Computed values

B3LYP-D4/C-PCM predicts that the aqueous cleavage of the Si-C bond of Si(OH)3-CH2Cl (a cluster model of a low-k film, as made or after a plasma) by HF (microsolvated by 3 extra waters, 1 mol/L etchant, associative route) (remark: this method missed its lab check) has a Gibbs free energy rise ΔG (25 °C, between the two barrier-defining points of ωB97M-V) of 157.9 kJ/mol. B3LYP-D4/C-PCM predicts that hydrolysis of the Zr–N bond by liquid water in the Zr(OH)3-NHZr(OH)3 cluster model of an oxidized zirconium nitride surface (microsolvated by 3 additional waters, hydrolysis in pure water) (remark: this method missed its lab check; rough, as its top isn't a saddle; the metal has fewer neighbors than in many solids, so may react far more easily than its film; the metal may hold too few waters; ωB97M-V's barriers on metals are below measured ones; forms with a further bridge, which can be much lower, were left out) has a Gibbs free energy rise ΔG (25 °C, between the two barrier-defining points of ωB97M-V) of 37.1 kJ/mol. B3LYP-D4/C-PCM gives the aqueous cleavage of the Ga-N bond of [Ga(OH)3-NH2]⁻ (a cluster model of GaN in an alkali) by F⁻ (3 additional explicit water molecules, 1 M etchant, pathway in which the metal first binds the incoming group) (remark: this method missed its lab check; continuum solvation is poor at so high a charge; the metal has fewer neighbors than in many solids, so may react far more easily than its film; the metal may hold too few waters; ωB97M-V's barriers on metals are below measured ones) a Gibbs free energy rise ΔG (25 °C, between the two barrier-defining points of ωB97M-V) of 39.8 kJ/mol. B3LYP-D4/C-PCM gives the wet-etch step in which aqueous NH2OH, reacting through its O, breaks the Mo-O bond of MoO2(OH)-OMoO2OH (cluster model for MoO3) (3 additional explicit water molecules, 1 M etchant, pathway in which the metal first binds the incoming group) (remark: this method missed its lab check; rough, as its top isn't a saddle; the metal has fewer neighbors than in many solids, so may react far more easily than its film; the metal may hold too few waters; ωB97M-V's barriers on metals are below measured ones; forms with a further bridge, which can be much lower, were left out) a Gibbs free energy rise ΔG (25 °C, between the two barrier-defining points of ωB97M-V) of 48.4 kJ/mol. B3LYP-D4/C-PCM predicts that the aqueous cleavage of the As-O bond of As(OH)2-OAs(OH)2 (a cluster model of the native oxide of a III-V compound of As) by HF2⁻ (direct reaction in 1 M etchant without forming an adduct, 3 extra explicit solvent waters) (remark: this method missed its lab check) has a Gibbs free energy rise ΔG (25 °C, between the two barrier-defining points of ωB97M-V) of 51.5 kJ/mol. B3LYP-D4/C-PCM predicts that the reaction in which aqueous peracetic acid oxidizes the silicon–hydrogen bond of the Si(GeH3)2(SiH3)-H cluster model for SiGe (3 additional explicit water molecules, 1 M etchant, single-step oxidation) (remark: this method missed its lab check; B3LYP-D4 and ωB97M-V disagree, so the saddle may be misplaced) has a Gibbs free energy rise ΔG (25 °C, between the two barrier-defining points of ωB97M-V) of 100.4 kJ/mol. B3LYP-D4/C-PCM gives the aqueous oxidation of the Si-Si bond of Si(AsH2)(SiH3)(OH)-SiH3 (a cluster model of silicon with arsenic) by peracetic acid (3 further explicit waters, etchant at 1 mol/L, multistep oxidation) (remark: this method missed its lab check) a Gibbs free energy rise ΔG (25 °C, between the two barrier-defining points of ωB97M-V) of 76.5 kJ/mol. B3LYP-D4/C-PCM gives Si nitride Si-N bond cleavage by OH⁻ (SiF3-NHSi(OH)3 cluster, aqueous phase) (microsolvated by 3 extra waters, 1 mol/L etchant, associative route) (remark: this method missed its lab check; ωB97M-V's Si-N barriers are far below those from measured etch rates) a Gibbs free energy rise ΔG (25 °C, between the two barrier-defining points of ωB97M-V) of 71.8 kJ/mol. B3LYP-D4/C-PCM predicts that the reaction of water with Ge(GeH3)2F-H (a cluster model for germanium) that breaks the Ge-H bond in aqueous solution (associative pathway in pure water, 3 extra explicit H2O) (remark: this method missed its lab check; ωB97M-V's barriers for Ge and SiGe are far above those from measured etch rates) has a Gibbs free energy rise ΔG (25 °C, between the two barrier-defining points of ωB97M-V) of 140.1 kJ/mol. B3LYP-D4/C-PCM gives the aqueous cleavage of the Si-Si bond of Si(OSiH3)(SiH3)2-SiH3 (a cluster model of silicon under its native oxide) by water (associative pathway in pure water, 3 extra explicit H2O) (remark: this method missed its lab check; a lower path may exist) a Gibbs free energy rise ΔG (25 °C, between the two barrier-defining points of ωB97M-V) of 122.3 kJ/mol. B3LYP-D4/C-PCM gives the Si-N bond-breaking step in wet etching of hydrogen-rich nitride or polysilazane by aqueous OH⁻ (cluster model SiH2(NH2)-NHSiH3) (microsolvated by 3 extra waters, 1 mol/L etchant, associative route) (remark: this method missed its lab check; ωB97M-V's Si-N barriers are far below those from measured etch rates) a Gibbs free energy rise ΔG (25 °C, between the two barrier-defining points of ωB97M-V) of 58.0 kJ/mol. B3LYP-D4/C-PCM predicts that the aqueous cleavage of the Y-O bond of YF2(H2O)-OY(OH)2(H2O) (a cluster model of Y2O3) by HF2⁻ (3 further explicit waters, etchant at 1 mol/L, a path on which the metal first binds the new group) (remark: this method missed its lab check; rough, as its top isn't a saddle; the metal has fewer neighbors than in many solids, so may react far more easily than its film; the metal may hold too few waters; ωB97M-V's barriers on metals are below measured ones; forms with a further bridge, which can be much lower, were left out) has a Gibbs free energy rise ΔG (25 °C, between the two barrier-defining points of ωB97M-V) of 30.1 kJ/mol.